DFT results

Crystal, Symmetry, Case, Theory, Result
TaWAl10, P312, -, AM05, density of states within about 0.4 eV of the Fermi energy 0.376 states/eV per atom
IrGa2O6, Pnnm, -, LDA, density of states within about 0.4 eV of the Fermi energy 0.464 states/eV per atom
Ge5Si5C2, Cm, +2.4% uniaxial strain along [010], PBEsol, density of states within about 0.4 eV of the Fermi energy 0.169 states/eV per atom; E_strained − E_unstrained 3.159 meV per atom; σ_uniaxial (tensile > 0) 2.469 GPa
Ta11Cr, Cmmm, +2.4% biaxial strain in the (001) plane, PBEsol, "density of states within about 0.4 eV of the Fermi energy 1.271 states/eV per atom; E_strained − E_unstrained 14.79 meV per atom; average in-plane normal stress (+ tensile, − compressive) 5.563 GPa"
Ni12AlSb3, P4/mmm, -, LDA, density of states within about 0.4 eV of the Fermi energy 0.678 states/eV per atom
Zr3As4, I-43d, -, r2SCAN, density of states within about 0.4 eV of the Fermi energy 0.209 states/eV per atom
Zr8In4Cd3Ga, I4/mmm, -1.5% uniaxial strain along [001], r2SCAN, density of states within about 0.4 eV of the Fermi energy 0.683 states/eV per atom; E_strained − E_unstrained 1.203 meV per atom; σ_uniaxial (tensile > 0) -1.213 GPa
ZrTiSe2Te2, P-3m1, -, HSE06, density of states within about 0.4 eV of the Fermi energy 0.216 states/eV per atom